Formula & Case & Theory & Remark & Result \\
\hline
two-step (AB) thermal ALD of Ir on single-crystal Ir(111), A = IrF₆, B = Si₂H₆ & doses: 10 Pa for 2 s then 100 Pa for 10 s, with 5 s purges & a mean-field microkinetic model on rev-vdW-DF2 (worse than guessing on published processes) & this model missed its lab check; some by-products' volatility is assumed; saturation is unsure, as dense layers rebuild the surface; no growth of Ir, with solid Ir3Si4 favoured; that may be false, as this functional puts deposition too far uphill & net growth per cycle of iridium at a deposition temperature of 100 °C 0.00 atoms/nm² \\
thermal ALD recipe for IrSi (pulse order: IrCl(CO)₃, SiH₃Cl) on IrSi(011) with Si surface termination (b < a < c cell) & doses: 10 Pa for 2 s then 100 Pa for 10 s, with 5 s purges & a mean-field microkinetic model on RPBE//rev-vdW-DF2 (worse than guessing on published processes) & this model missed its lab check; growth from the precursor alone may be false; the model has no sink for the precursor's carbon, so any that stays limits growth; some by-products' volatility is assumed; self-limited growth, off the film's composition; the amount may depend on the film's assumed reach & net growth per cycle of iridium at a deposition temperature of 300 °C 12 atoms/nm²; net growth per cycle of silicon at a deposition temperature of 300 °C 6.6 atoms/nm² \\